At the r2SCAN+rVV10 level, Sr2La3Ge3 [P63/mcm] shows a calculated density of 5.41 g/cm^3, an energy relative to competing phases of 53 meV atom⁻¹, an atomization energy per atom of 4.37 eV/atom and a density of states at the Fermi level of 0.08 per eV per atom. At the r2SCAN+rVV10 level, O6Pb2Te [P312] shows a calculated density of 7.77 g/cm^3, an energy relative to competing phases of 11 meV atom⁻¹ and an atomization energy per atom of 4.04 eV/atom. According to DFT-r2SCAN, Al2Pa [P6/mmm] has a calculated density of 7.83 g/cm^3, an energy relative to competing phases of 48 meV atom⁻¹, an atomization energy per atom of 4.81 eV/atom and a density of states at the Fermi level of 0.76 per eV per atom. According to r2SCAN+rVV10, Au7F48GeSb7Tc [P1] has a calculated density of 5.88 g/cm^3, an energy relative to competing phases of 111 meV atom⁻¹ and an atomization energy per atom of 3.56 eV/atom. According to DFT-r2SCAN, Ag8As8EuO32Sr7 [Cm] has a calculated density of 5.46 g/cm^3, an energy relative to competing phases of 51 meV atom⁻¹ and an atomization energy per atom of 4.52 eV/atom. At the DFT-r2SCAN level, N4NbSc3 [P6_3/mmc] shows a calculated density of 5.34 g/cm^3, an energy relative to competing phases of -2 meV atom⁻¹, an atomization energy per atom of 6.74 eV/atom and a density of states at the Fermi level of 0.05 per eV per atom. According to DFT-r2SCAN, Cu2Mo4O13 [P2/c] has a calculated density of 4.33 g/cm^3, an energy relative to competing phases of 30 meV atom⁻¹ and an atomization energy per atom of 5.34 eV/atom. At the DFT-r2SCAN level, HfZr3Fe4Ge2Si2 [Pmm2] shows a calculated density of 7.64 g/cm^3, an energy relative to competing phases of 13 meV atom⁻¹, an atomization energy per atom of 5.57 eV/atom and a density of states at the Fermi level of 0.53 per eV per atom. At the DFT-r2SCAN level, AlAsSZn [Pca2_1] shows a calculated density of 3.91 g/cm^3, an energy relative to competing phases of 7 meV atom⁻¹ and an atomization energy per atom of 3.52 eV/atom. At the DFT-r2SCAN level, BCr2O6V [P-1] shows a calculated density of 4.68 g/cm^3, an energy relative to competing phases of 12 meV atom⁻¹ and an atomization energy per atom of 6.02 eV/atom. At the DFT-r2SCAN level, CaLa2Co [Pnma] shows a calculated density of 5.05 g/cm^3, an energy relative to competing phases of 90 meV atom⁻¹, an atomization energy per atom of 3.62 eV/atom and a density of states at the Fermi level of 0.87 per eV per atom. According to r2SCAN+rVV10, Bi5La2NiS2SrY4 [R3m] has a calculated density of 7.27 g/cm^3, an atomization energy per atom of 4.84 eV/atom and a density of states at the Fermi level of 0.225 per eV per atom. According to DFT-r2SCAN, C5Ca3Hf7N2O3 [P4/mmm] has a calculated density of 9.89 g/cm^3, an energy relative to competing phases of 69 meV atom⁻¹, an atomization energy per atom of 7.21 eV/atom and a density of states at the Fermi level of 0.15 per eV per atom. As measured, Bi4Ti3O12 (phase not stated) has a density of 8.04 g/cm³. According to DFT-r2SCAN, BIT [I-43d] has a calculated density of 6.20 g/cm^3, an energy relative to competing phases of 34 meV atom⁻¹ and an atomization energy per atom of 5.27 eV/atom. At the r2SCAN+rVV10 level, Ge2SbSc3 [Pmmn] shows a calculated density of 5.31 g/cm^3, an energy relative to competing phases of 50 meV atom⁻¹, an atomization energy per atom of 4.87 eV/atom and a density of states at the Fermi level of 0.40 per eV per atom. According to DFT-r2SCAN, Au5CuIn [P2_1/m] has a calculated density of 16.03 g/cm^3, an energy relative to competing phases of 26 meV atom⁻¹, an atomization energy per atom of 3.39 eV/atom and a density of states at the Fermi level of 0.27 per eV per atom. In the lab, Be2O7SiY2 (P-421m) shows a density of 4280 kg/m³. According to DFT-r2SCAN, Be2O7SiY2 [P2_1] has a calculated density of 4.38 g/cm^3. According to DFT-r2SCAN, 6H-perovskite Ba3Ir2O9Ti has a calculated density of 8.16 g/cm^3, an energy relative to competing phases of -5 meV atom⁻¹, an atomization energy per atom of 5.75 eV/atom and a density of states at the Fermi level of 0.26 per eV per atom. According to DFT-r2SCAN, IrPtZn2 [Fm-3m] has a calculated density of 15.65 g/cm^3, an atomization energy per atom of 4.35 eV/atom and a density of states at the Fermi level of 0.257 per eV per atom. According to DFT-PBEsol, ordered Y5GaTe0.5S3.5 [Pm] has a calculated density of 5.19 g/cm^3, an energy relative to competing phases of 43 meV atom⁻¹ and a density of states at the Fermi level of 0.33 per eV per atom. At the DFT-r2SCAN level, O4Ti3 [I4/mmm] shows a calculated density of 4.97 g/cm^3, an energy relative to competing phases of 40 meV atom⁻¹, an atomization energy per atom of 6.65 eV/atom and a density of states at the Fermi level of 0.30 per eV per atom. According to r2SCAN+U, FeLa2LiO6 [I-42m] has a calculated density of 5.03 g/cm^3 and an energy relative to competing phases of 246 meV atom⁻¹. According to DFT-r2SCAN, Br4I2Na3Y [P2_1/c] has a calculated density of 3.75 g/cm^3, an energy relative to competing phases of 19 meV atom⁻¹ and an atomization energy per atom of 3.32 eV/atom. According to r2SCAN+rVV10, As2Rb6TeZn [R-3m] has a calculated density of 3.29 g/cm^3, an energy relative to competing phases of 1 meV atom⁻¹ and an atomization energy per atom of 2.27 eV/atom. According to DFT-r2SCAN, In2O32Zn29 [Amm2] has a calculated density of 5.97 g/cm^3, an energy relative to competing phases of 86 meV atom⁻¹ and an atomization energy per atom of 3.76 eV/atom. According to r2SCAN+rVV10, Na2Ba4C12H7 [P3m1] has a calculated density of 3.39 g/cm^3, an energy relative to competing phases of 28 meV atom⁻¹, an atomization energy per atom of 5.09 eV/atom and a density of states at the Fermi level of 0.13 per eV per atom. According to DFT-r2SCAN, Pd9Si2Zn9 [P4/mmm] has a calculated density of 9.56 g/cm^3, an energy relative to competing phases of 62 meV atom⁻¹, an atomization energy per atom of 3.45 eV/atom and a density of states at the Fermi level of 0.31 per eV per atom. At the DFT-r2SCAN level, In5La5O24Sr4Ta2 [P-1] shows a calculated density of 6.90 g/cm^3, an energy relative to competing phases of 38 meV atom⁻¹ and an atomization energy per atom of 6.02 eV/atom. At the r2SCAN+rVV10 level, Sc2Ni3ZnSb3 [Imm2] shows a calculated density of 7.09 g/cm^3, an energy relative to competing phases of 48 meV atom⁻¹, an atomization energy per atom of 4.39 eV/atom and a density of states at the Fermi level of 0.31 per eV per atom. According to r2SCAN+U, As8CaCo3O16 [P2] has a calculated density of 4.28 g/cm^3 and an energy relative to competing phases of 31 meV atom⁻¹. According to DFT-r2SCAN, HfO8Te3 [Ia-3] has a calculated density of 6.25 g/cm^3 and an atomization energy per atom of 4.76 eV/atom. At the DFT-r2SCAN level, ordered Sc0.5Al0.5HfN [P6_3/mmc] shows a calculated density of 8.88 g/cm^3, an energy relative to competing phases of 68 meV atom⁻¹, an atomization energy per atom of 6.49 eV/atom and a density of states at the Fermi level of 0.41 per eV per atom.